Simulation summary

With r2SCAN+rVV10//rev-vdW-DF2, we obtain for SiH₂I₂* → SiH₂I* + I* on O-precovered, Si-terminated tetragonal WSi₂(112) (12.9 O/nm²) (1.24 nm² cell) (remark: the same calculation in rev-vdW-DF2 missed its lab check on clean surfaces' barriers; the surface itself rearranges; it may split as it lands; may include a further rebuilding of the surface; only an estimate, as no saddle converged) a transition-state energy relative to the adsorbed reactant of 1.72 eV.
Calculations on substitutional Os (Pt site) at the 1/2⟨110⟩ dislocation of 60° character in platinum [Fm3̄m] (Burgers vector 1/2⟨110⟩, line along ⟨110⟩, glide plane (111), one defect per 8.3 Å of line) with PBEsol yield a shortest bond length of Os at the dislocation core of 2.68 Å, a Löwdin atomic charge of Os at the dislocation core of 0.18 e, a lowest-energy site to core center distance of 5.3 Å and an excess Voronoi cell volume at its preferred segregation site in the solute-free core of -1.1 %.
Calculations on a C atom (in C9H15Pt; bonded to 3 H and Pt; one of 3 alike) of the adsorbed product of the step Pt(MeCp)Me3 → C9H15Pt* + H* (Pt(MeCp)Me3 dissociates at a C-H bond of the ring's methyl) on (2×2)-O_hcp/Ru(0001) at θ_O = 0.25 (coverage 0.99 per nm²) with r2SCAN ΔSCF on r2SCAN+rVV10 geometries (remark: not checked against measurements; the product may have lower forms; a charge-transfer final state, so the main line may lie higher) yield a C 1s XPS chemical shift vs. C bonded to 3 H and Pt in gas-phase (MeCp)PtMe3 (adsorbate-free surface work function added) of -0.04 eV.
With transition-state theory on rev-vdW-DF2//r2SCAN+rVV10, we obtain for the reaction NH3 → NH2* + H* (dissociative adsorption) on clean InAs(110) (1.57 nm² cell) (remark: r2SCAN+rVV10 missed its lab check on barriers) a log10 r (r in s⁻¹ per free site), from the gas phase at 1 Torr and 200 °C of -7.0, a log10 r (r in s⁻¹ per free site), from the gas phase at 1 Torr and 300 °C of -5.3, a log10 r (r in s⁻¹ per free site), from the gas phase at 1 Torr and 400 °C of -4.0, a log10(k/s⁻¹) from the adsorbed state at 100 °C of -11.4, a log10(k/s⁻¹) from the adsorbed state at 200 °C of -6.2 and a log10(k/s⁻¹) from the adsorbed state at 300 °C of -2.8.
Calculations on an N atom (in C10H31N5Ta; bonded to H, 2 C and Ta) of reacted Ta(NMe2)5 (turned into C10H31N5Ta (with H from the slab, on O)) on amorphous SiO2 with 4.1 OH per nm² (coverage 0.69 per nm²) with HSE06 ΔSCF on r2SCAN+rVV10 geometries (remark: not checked against measurements; one small patch, and a learned potential made the glass; the surface is metastable, as it has a lower form; other products may be lower) yield a N 1s core-level shift referenced to N with 2 C neighbours and one Ta neighbour in Ta(NMe2)5 vapour, averaged over 5 such atoms of 2.07 eV.
Calculations on a near-interface Ga vacancy, SiO₂ on the polar faces of GaN (3.9 Å into the GaN from interface 2, the N face, (000-1), of GaN against SiO2, at a site bonded to 4 N) with HSE06 (remark: one site in one model; this method missed its lab check) yield an isotropic hyperfine coupling constant A_iso of the 14N nucleus with the most spin density, charge state 0 of 11.7 MHz.
Calculations on the reaction Cu(dmap)2* → Cu(dmap)* + dmap* on Al-terminated θ-CuAl2(001) (dmap: 1-dimethylamino-2-propoxide) with rev-vdW-DF2 (remark: this method missed its lab check; a bond is so stretched that an adsorbate may be little more than its pieces) yield a transition-state energy relative to the adsorbed reactant of 0.18 eV.
Calculations on Rh_{Mo} in molybdenum phosphide [P6̄m2] (rich limits set by the pure elements or spontaneous vacancies, ignoring other compounds) with PBEsol on r2SCAN geometries (remark: not checked against measurements) yield a solution energy of Rh under Mo-rich conditions, relative to bulk Rh of 1.19 eV and a solution energy of Rh under P-rich conditions, relative to bulk Rh of -0.34 eV.
Calculations on P on N's site next to interstitial N in wurtzite GaN [P63mc] (charge 0, spin 1/2, about Cs symmetry, nucleus: Ga with 4 N at 1.90 to 1.94 Å and 1 P at 2.67 Å, 2.67 Å from the atom with the most spin, mean of 2 alike) with r2SCAN on HSE06 geometries (remark: the isotropic part lacks core polarization; in a test radical the isotropic part was over 25% off the all-electron value) yield an A_iso(⁶⁹Ga) of 45.9 MHz and a ⁶⁹Ga anisotropic hyperfine parameter b (A∥ = a + 2b) of 7.84 MHz.
Calculations on As_{Zr} in baddeleyite (zirconium dioxide) (net spin 1 μB at charge 0 and 0 μB at charge -1) with DD-r2SCAN (remark: one charge is never the lowest (negative U); such values missed their lab check) yield a Franck–Condon shift dFC in charge state 0, from the geometry of charge state -1 of 1.03 eV, a Huang–Rhys S of the final charge state 0 after a vertical transition at the geometry of charge state -1 of 24, an effective phonon energy at charge 0, 0/-1 configuration coordinate of 36 meV, a Franck–Condon shift dFC in charge state -1, from the geometry of charge state 0 of 1.40 eV, a Huang–Rhys S of the final charge state -1 after a vertical transition at the geometry of charge state 0 of 34 and an effective phonon energy at charge -1, 0/-1 configuration coordinate of 37 meV.
Calculations on the reaction Ge-S + HBr → Ge-Br + H-S of one molecule with one Ge-S bond in non-crystalline GeS₂ (lowest found in a search over such bonds) with PBE0-D3(BJ) on r2SCAN+rVV10 geometries (remark: barely checked against measurements; a learned potential made the glass; probably about 0.2 eV too low, to judge by coupled cluster on molecules; the molecule may have easier ways to react) yield a transition-state energy relative to the gas-phase molecule and pristine glass of -0.24 eV.
Calculations on interfacial Si in the Rh(111)/SiO₂(0001) coincidence interface (crystalline SiO₂, α-quartz structure, O-terminated) (one solute atom per 0.81 nm², matched at 13:4 surface cells, rotated by 13.9°, SiO2 strained by -1.5% and -1.5%) with RPBE (remark: the same calculation in r2SCAN missed its lab check; an idealized interface, with no sites tried inside the SiO2; may depend strongly on the coverage; the fracture surfaces are metastable; the bare oxygen-rich face may have a lower form) yield a Δ(2γ_int) per solute atom in the Rice-Wang model, solute on the Rh fracture surface (negative = embrittling) of 2.02 eV.
Calculations on the gas-phase protolysis BCl3 + CH3C(O)OH → BCl2OC(CH3)(O) + HCl with PBE0-D3(BJ)//ωB97X-D3(BJ) (remark: the same calculation in ωB97M-V missed its lab check on activation energies; the saddle lies below the separated products) yield a ΔH‡(298 K) relative to separated reactants on the singlet surface of -25.2 kJ/mol.
With harmonic transition-state theory on r2SCAN+rVV10//rev-vdW-DF2, we obtain for the reaction NH3* → NH2* + H* on Mo(110) precovered with 1.7 acac per nm² (1.75 nm² cell, acac: acetylacetonate) (remark: the same calculation in rev-vdW-DF2 missed its lab check on clean surfaces' barriers; the search may have missed a lower arrangement of the layer; any barrier to entering the layer is left out) a log10 of the reactive sticking probability at 300 °C, assuming no blocking by the layer of -0.1.
With DD-r2SCAN, we obtain for Fᵢ–Cl_{C} in 4H-silicon carbide (on the hexagonal site of C, net spin 0 μB at charge 0 and 1 μB at charge -1, in a metastable form at charge 0) (remark: a lower electronic state was found; such values missed their lab check) a free-to-bound emission linewidth at 0 K (hole capture in charge state -1) of 0.38 eV.
With r2SCAN+rVV10, we obtain for free-standing TiO₂ in the rutile structure (P42/mnm, (100) slab, thickness = 6 cation layers) (2×2 cell, with 5 HF taken up on each face per 54 Å² cell) (remark: not checked against measurements) a vertical distance from cation layer 1 to cation layer 2, counted from the surface and averaged over the upper and lower faces of 2.295 Å, a vertical distance from cation layer 2 to cation layer 3, counted from the surface and averaged over the upper and lower faces of 2.308 Å and a vertical distance from cation layer 3 to cation layer 4, counted from the surface and averaged over the upper and lower faces of 2.292 Å.